First-principles data

a free-standing (011) film of 8 cation layers cut from polar orthorhombic (Pca21) Hf0.5Zr0.5O2 (polar axis c, Hf and Zr in alternate planes, at +1.5% biaxial strain, bare, faces named by its polarization as cut) was studied in r2SCAN+rVV10 (remark: this method missed its lab check; the film left that phase as it relaxed, and what it became depends on the search), where its relaxation of the metal-layer spacing d_7,8 compared with the bulk crystal (first layer on the positive side of the polarization) equals -38.4 %.